With r2SCAN, we obtain for an In atom (bonded to 4 O; 3.84 Å from the defect) at an O vacancy (charge +2; the missing O was bonded to 4 Zn; nearest metals Zn at 1.8 Å, Zn at 1.9 Å, Zn at 2.0 Å, Zn at 2.1 Å and Zn at 3.0 Å) in amorphous indium-zinc oxide (1:3 In:Zn) (remark: not checked against measurements; a learned potential made the glass; without the cell's charged background, about 0.2 eV higher per unit of positive charge; with the core hole its sign may differ) an initial-state ΔBE(In 1s) vs. the In mean in the defect-free film of 0.42 eV and an In 1s binding energy shift without final-state effects, relative to the same atom in the absence of the defect of -0.05 eV. With r2SCAN, we obtain for an In atom (bonded to 5 O; 2.78 Å from the defect) at interstitial H (charge -1; as H on metal; nearest metals Zn at 1.6 Å, Zn at 1.7 Å, In at 2.8 Å, Zn at 2.8 Å and Zn at 3.3 Å) in amorphous indium-zinc oxide (1:2 In:Zn) (remark: not checked against measurements; a learned potential made the glass; usually not the lowest form at this charge; without the cell's charged background, about 0.2 eV higher per unit of positive charge; with the core hole its sign may differ) an initial-state ΔBE(In 1s) vs. the In mean in the defect-free film of 0.32 eV and an In 1s binding energy shift without final-state effects, relative to the same atom in the absence of the defect of -0.03 eV.